DFT-PBE predicts that the (11-20) surface of Al5P4As (space group R3m) (3.9 Å film) has an IP of 5.95 eV.